{"compound": "Co2YSi2", "space_group": "I4/mmm", "system": "P = 10 GPa", "method": "DFT (r2SCAN)", "calculated E_gap [eV]": 0.00}
{"compound": "C10H8N6", "space_group": "P2_1/c", "system": "[100]–[010] shear strain: +3.38%", "method": "rVV10", "remark": "doubtful", "hole conductivity effective mass (directional harmonic mean) [mₑ]": 3.123}
{"compound": "Sn2VHfS8", "space_group": "P3m1", "method": "MVS", "net spin moment [μB per atom]": 0.08}
{"compound": "MgSr2Te3", "space_group": "P-3m1", "system": "P3m1-ordered, unlike-pair fraction 17%", "method": "DD-r²SCANH", "calculated E_gap [eV]": 2.35}
{"compound": "Cu3Au2", "space_group": "I4/mmm", "method": "DFT-PBEsol", "mean atomic volume [Å3/atom]": 13.6}
{"compound": "Sn4Ge2Se3Te3", "space_group": "P2/m", "method": "DFT (LDA)", "mean atomic volume [Å3/atom]": 26.3}
{"compound": "IrCrHf2", "space_group": "P4/mmm", "method": "SevenNet-0 (machine-learned potential)", "lowest optical-branch frequency at the BZ center (negative for an imaginary mode) [cm^-1]": 80.61}
{"compound": "MnLa3Sb5", "space_group": "P6_3/mcm", "method": "hybrid DFT (HSE06)", "calculated E_gap [eV]": 0.00}